DFT results

According to binary-encounter-Bethe (BEB) theory on Hartree-Fock orbitals with an ωB97M-V threshold, gaseous WCpH (name: (cyclopentadienyl)hydridotungsten) (remark: not checked against measurements; Hartree-Fock's electronic state may differ from DFT's) has a peak value of the total electron ionisation cross-section Q_ion of 17.2 Å² and an E(σ_max) for electron-impact ionization of 68 eV.
According to binary-encounter-Bethe (BEB) theory on Hartree-Fock orbitals with an ωB97M-V threshold, gaseous GaCl2(NEtMe) (name: dichloro(ethylmethylamido)gallium) (remark: not checked against measurements) has a peak value of the total electron ionisation cross-section Q_ion of 18.5 Å² and an E(σ_max) for electron-impact ionization of 76 eV.
According to binary-encounter-Bethe (BEB) theory on Hartree-Fock orbitals with an ωB97M-V threshold, gaseous Si(NMe2)3(OH) (name: tris(dimethylamino)(hydroxy)silane) (remark: not checked against measurements) has a peak value of the total electron ionisation cross-section Q_ion of 27.2 Å² and an E(σ_max) for electron-impact ionization of 78 eV.
At the binary-encounter-Bethe (BEB) theory on Hartree-Fock orbitals with an ωB97M-V threshold level, gaseous CoOCl (name: chlorooxocobalt) (remark: not checked against measurements; its ionization threshold is unsure; Hartree-Fock's electronic state may differ from DFT's) shows a peak value of the total electron ionisation cross-section Q_ion of 7.10 Å² and an E(σ_max) for electron-impact ionization of 86 eV.
According to binary-encounter-Bethe (BEB) theory on Hartree-Fock orbitals with an ωB97M-V threshold, gaseous AsBr2 (name: arsenic dibromide) (remark: not checked against measurements) has a peak value of the total electron ionisation cross-section Q_ion of 11.7 Å² and an E(σ_max) for electron-impact ionization of 60 eV.
According to binary-encounter-Bethe (BEB) theory on Hartree-Fock orbitals with an ωB97M-V threshold, gaseous NbOCl3 (name: trichlorooxoniobium) (remark: not checked against measurements; Hartree-Fock's electronic state may differ from DFT's) has a peak value of the total electron ionisation cross-section Q_ion of 13.1 Å² and an E(σ_max) for electron-impact ionization of 79 eV.
At the binary-encounter-Bethe (BEB) theory on Hartree-Fock orbitals with an ωB97M-V threshold level, gaseous IrCp(thf) (name: (cyclopentadienyl)(tetrahydrofuran)iridium) (remark: not checked against measurements; Hartree-Fock's electronic state may differ from DFT's; a ground state's spin is unsure) shows a peak value of the total electron ionisation cross-section Q_ion of 30.6 Å² and an E(σ_max) for electron-impact ionization of 72 eV.
According to binary-encounter-Bethe (BEB) theory on Hartree-Fock orbitals with an ωB97M-V threshold, gaseous Htfac (name: trifluoroacetylacetone (enol)) has a peak value of the total electron ionisation cross-section Q_ion of 14.2 Å².
At the binary-encounter-Bethe (BEB) theory on Hartree-Fock orbitals with an ωB97M-V threshold level, gaseous Ga(CH2Ph)Cl2 (name: (benzyl)dichlorogallium) (remark: not checked against measurements) shows a peak value of the total electron ionisation cross-section Q_ion of 23.1 Å² and an E(σ_max) for electron-impact ionization of 74 eV.
According to binary-encounter-Bethe (BEB) theory on Hartree-Fock orbitals with an ωB97M-V threshold, gaseous CF3O (name: trifluoromethoxy radical) has a peak value of the total electron ionisation cross-section Q_ion of 5.25 Å².
At the binary-encounter-Bethe (BEB) theory on Hartree-Fock orbitals with an ωB97M-V threshold level, gaseous Fe(NO) (name: nitrosyliron) (remark: not checked against measurements; its ionization threshold is unsure; Hartree-Fock's electronic state may differ from DFT's; a ground state's spin is unsure; spin-contaminated) shows a peak value of the total electron ionisation cross-section Q_ion of 6.40 Å² and an E(σ_max) for electron-impact ionization of 82 eV.
At the binary-encounter-Bethe (BEB) theory on Hartree-Fock orbitals with an ωB97M-V threshold level, gaseous Zr(GeH3)Cl3 (name: trichloro(germyl)zirconium) (remark: not checked against measurements; Hartree-Fock's electronic state may differ from DFT's) shows a peak value of the total electron ionisation cross-section Q_ion of 17.1 Å² and an E(σ_max) for electron-impact ionization of 68 eV.
At the binary-encounter-Bethe (BEB) theory on Hartree-Fock orbitals with an ωB97M-V threshold level, gaseous RuCpMe(CO)2 (name: dicarbonyl(cyclopentadienyl)(methyl)ruthenium) (remark: not checked against measurements; Hartree-Fock's electronic state may differ from DFT's) shows a peak value of the total electron ionisation cross-section Q_ion of 23.2 Å² and an E(σ_max) for electron-impact ionization of 82 eV.
According to binary-encounter-Bethe (BEB) theory on Hartree-Fock orbitals with an ωB97M-V threshold, gaseous Sc(OMe)2 (name: dimethoxoscandium) (remark: not checked against measurements; Hartree-Fock's electronic state may differ from DFT's) has a peak value of the total electron ionisation cross-section Q_ion of 12.7 Å² and an E(σ_max) for electron-impact ionization of 77 eV.
At the binary-encounter-Bethe (BEB) theory on Hartree-Fock orbitals with an ωB97M-V threshold level, gaseous OsF (name: osmium monofluoride) (remark: not checked against measurements; its ionization threshold is unsure; Hartree-Fock's electronic state may differ from DFT's) shows a peak value of the total electron ionisation cross-section Q_ion of 6.31 Å² and an E(σ_max) for electron-impact ionization of 80 eV.
At the binary-encounter-Bethe (BEB) theory on Hartree-Fock orbitals with an ωB97M-V threshold level, gaseous TaCl4(NMe2) (name: tetrachloro(dimethylamido)tantalum) (remark: not checked against measurements; Hartree-Fock's electronic state may differ from DFT's) shows a peak value of the total electron ionisation cross-section Q_ion of 22.8 Å² and an E(σ_max) for electron-impact ionization of 74 eV.